Nb5Te [Cmmm], (010) surface | r2SCAN | adsorption energy of whole H2O in r2SCAN: -0.69 eV
VWO4 [Pbcn], (001) surface | r2SCAN | adsorption energy of whole H2O in r2SCAN: -1.09 eV
Sc5Se6S2 [P21], (001) surface | r2SCAN | adsorption energy of whole H2O in r2SCAN: -1.23 eV
Ni7Ge3 [Cmmm], (010) surface | r2SCAN | adsorption energy of whole H2O in r2SCAN: -0.50 eV
(0 0 1)-oriented GaNaSi surface [No. 129] | r2SCAN | adsorption energy of whole H2O in r2SCAN: -0.54 eV
(1 0 1)-oriented orthorhombic WP surface | r2SCAN | adsorption energy of whole H2O in r2SCAN: -0.77 eV
(1 0 -1)-oriented AgCuPt₂Na₂ surface [No. 12] | r2SCAN | adsorption energy of whole H2O in r2SCAN: -0.67 eV
(0001)-oriented AuNbTaC surface [No. 166] | r2SCAN | adsorption energy of whole H2O in r2SCAN: -0.28 eV
(3 0 1)-oriented Bi₄SnIn₄ surface [No. 87] | r2SCAN | adsorption energy of whole H2O in r2SCAN: -0.16 eV
(0001)-oriented Au₄Ta₅C₃ surface [No. 166] | r2SCAN | adsorption energy of whole H2O in r2SCAN: -0.30 eV
Ni3Al2Ge [P4/mmm], (001) surface | r2SCAN | adsorption energy of whole H2O in r2SCAN: -0.14 eV
(0001)-oriented Au₂Ta₃C₂ surface [No. 166] | r2SCAN | adsorption energy of whole H2O in r2SCAN: -0.30 eV
Sn9As6OS2 [Cm], (132) surface | r2SCAN | adsorption energy of whole H2O in r2SCAN: -0.40 eV
(0 0 1)-oriented AlW₃ surface [No. 129] | r2SCAN | adsorption energy of whole H2O in r2SCAN: -0.61 eV
(1 1 2)-oriented AlPt₆Ni surface [No. 123] | r2SCAN | adsorption energy of whole H2O in r2SCAN: -0.69 eV
(0 0 1)-oriented Rh₅NbP surface [No. 123] | r2SCAN | adsorption energy of whole H2O in r2SCAN: -0.31 eV
(0 0 1)-oriented Au₂W₂Ta₃ surface [No. 139] | r2SCAN | adsorption energy of whole H2O in r2SCAN: -0.25 eV
(0001)-oriented PbZr₂N surface [No. 194] | r2SCAN | adsorption energy of whole H2O in r2SCAN: -0.81 eV
Ir4GaGe3 [Pm], (011) surface | r2SCAN | adsorption energy of whole H2O in r2SCAN: -0.61 eV
(0 1 0)-oriented NbTaBC surface [No. 63] | r2SCAN | adsorption energy of whole H2O in r2SCAN: -0.92 eV
(1 0 3)-oriented Nb₂HfC₂ surface [No. 71] | r2SCAN | adsorption energy of whole H2O in r2SCAN: -0.76 eV
(0001)-oriented Pd₂Rh₃Nb surface [No. 164] | r2SCAN | adsorption energy of whole H2O in r2SCAN: -0.38 eV